{"compound": "hexagonal TiMoPd6", "space_group": "No. 194", "method": "r2SCAN meta-GGA", "remark": "the magnetic order is undecided", "magnetization M [Bohr magnetons per atom]": 0.00}
{"compound": "triclinic MgMo3S4", "space_group": "No. 2", "method": "r2SCAN meta-GGA", "magnetization M [Bohr magnetons per atom]": 0.00}
{"compound": "K6Ti2S9", "space_group": "P2", "method": "r2SCAN+rVV10", "magnetization M [Bohr magnetons per atom]": 0.00}
{"compound": "rhombohedral EuTh(BO3)2", "space_group": "No. 148", "method": "r2SCAN meta-GGA", "remark": "the magnetic order is undecided", "magnetization M [Bohr magnetons per atom]": 0.70}
{"compound": "rhombohedral Li3CoNiGa3", "space_group": "No. 160", "method": "r2SCAN meta-GGA", "magnetization M [Bohr magnetons per atom]": 0.00}
{"compound": "tetragonal Nd2LuO4Br", "space_group": "No. 125", "method": "DFT (PBE)", "remark": "4f moments left out", "magnetization M [Bohr magnetons per atom]": 0.00}
{"compound": "monoclinic KPrPdO3", "space_group": "No. 12", "method": "DFT (PBE)", "remark": "4f moments left out", "magnetization M [Bohr magnetons per atom]": 0.00}
{"compound": "fluorite-type tin(IV) oxide", "method": "HSE06 hybrid DFT", "magnetization M [Bohr magnetons per atom]": 0.00}
{"compound": "MnBi", "space_group": "P63/mmc", "method": "r2SCAN meta-GGA", "magnetization M [Bohr magnetons per atom]": 2.02, "experiment": "MnBi (NiAs type, P63/mmc): saturation moment per atom 1.9 μB"}
{"compound": "cubic Cu3NiS4", "space_group": "No. 215", "method": "r2SCAN meta-GGA", "remark": "the magnetic order is undecided", "magnetization M [Bohr magnetons per atom]": 0.00}
{"compound": "Sb2O5", "space_group": "I-4", "method": "r2SCAN meta-GGA", "magnetization M [Bohr magnetons per atom]": 0.00}
{"compound": "tetragonal CsCrTe2", "space_group": "No. 119", "method": "r2SCAN meta-GGA", "remark": "the magnetic order is undecided", "magnetization M [Bohr magnetons per atom]": 0.75}
{"compound": "hexagonal Ba2CrOsO6", "space_group": "No. 186", "method": "r2SCAN meta-GGA", "magnetization M [Bohr magnetons per atom]": 0.00}
{"compound": "LaEuZr2N4", "space_group": "R-3m", "method": "r2SCAN meta-GGA", "magnetization M [Bohr magnetons per atom]": 0.00}
{"compound": "tetragonal K3AgS2", "space_group": "No. 132", "method": "HSEsol", "magnetization M [Bohr magnetons per atom]": 0.00}
{"compound": "monoclinic yttrium nickelate", "space_group": "No. 14", "method": "r2SCAN+U", "magnetization M [Bohr magnetons per atom]": 0.20}
{"compound": "monoclinic ZnMnSi2O6", "space_group": "No. 15", "method": "r2SCAN+U", "magnetization M [Bohr magnetons per atom]": 0.00}
{"compound": "trigonal Li8SiAs", "space_group": "No. 164", "method": "DFT (PBE)", "magnetization M [Bohr magnetons per atom]": 0.00}
{"compound": "CsIr2As2", "space_group": "I4/mmm", "method": "r2SCAN meta-GGA", "magnetization M [Bohr magnetons per atom]": 0.00}
{"compound": "orthorhombic NiFeO(PO4)", "space_group": "No. 62", "method": "r2SCAN+U", "magnetization M [Bohr magnetons per atom]": 0.00}
{"compound": "quadruple perovskite CaCu3Fe4O12", "space_group": "No. 204", "method": "r2SCAN+U", "magnetization M [Bohr magnetons per atom]": 0.00}
{"compound": "trigonal AgBiP2Se6", "space_group": "No. 163", "method": "r2SCAN+rVV10", "magnetization M [Bohr magnetons per atom]": 0.00}
{"compound": "tetragonal SrLaTiO4", "space_group": "No. 129", "method": "r2SCAN meta-GGA", "magnetization M [Bohr magnetons per atom]": 0.00}
{"compound": "orthorhombic EuGdLuO4", "space_group": "No. 26", "method": "r2SCAN meta-GGA", "magnetization M [Bohr magnetons per atom]": 0.00}
{"compound": "rhombohedral MnInGaO4", "space_group": "No. 160", "method": "r2SCAN+U+rVV10", "magnetization M [Bohr magnetons per atom]": 0.00}
{"compound": "orthorhombic RbCoNiH6", "space_group": "No. 74", "method": "r2SCAN meta-GGA", "magnetization M [Bohr magnetons per atom]": 0.00}
{"compound": "tetragonal BaPbF4", "space_group": "No. 123", "method": "r2SCAN meta-GGA", "magnetization M [Bohr magnetons per atom]": 0.00}
{"compound": "monoclinic BaMnSi2O6", "space_group": "No. 15", "method": "r2SCAN+U", "magnetization M [Bohr magnetons per atom]": 0.00}
{"compound": "Rb2NiVCl6", "space_group": "Fm-3m", "method": "r2SCAN+rVV10", "magnetization M [Bohr magnetons per atom]": 0.50}
{"compound": "cubic CrAl2H6", "space_group": "No. 225", "method": "r2SCAN meta-GGA", "magnetization M [Bohr magnetons per atom]": 0.00}
{"compound": "TlAgF6", "space_group": "P-1", "method": "r2SCAN meta-GGA", "magnetization M [Bohr magnetons per atom]": 0.00}
{"compound": "orthorhombic KNaCaBr4", "space_group": "No. 74", "method": "r2SCAN meta-GGA", "magnetization M [Bohr magnetons per atom]": 0.00}